* Si(100)-2×1 with the dangling bond of every dimer atom saturated by one H, etch step (*Si)2(*SiH)SiI + I2(g) → (*Si)(*SiH)SiI2 + *SiI (I2 breaking the Si-Si back bond), 1.18 nm² supercell: RPBE//r2SCAN+rVV10 (remark: not checked against measurements) E_ads of the reactant (negative if bound) 0.18 eV, relative energy of the product (separated reactants = 0) 1.64 eV
* silanol-terminated SiO₂(101) in the α-cristobalite structure, α_OH = 4.9 OH/nm² (single silanols only), reaction O-SiHCl2* + O3 → O-SiCl2(OOOH)* (oxidant's insertion; following O-H* + SiHCl3 → O-SiHCl2* + HCl; the grafted Si is bonded to one O of the surface), surface cell area 1.63 nm²: r2SCAN+rVV10 (remark: not checked against measurements) reactant adsorption energy (negative if bound) -0.29 eV, product energy referenced to the separated reactants -3.60 eV, energy change from the separated reactants to the product, at the best site located -3.88 eV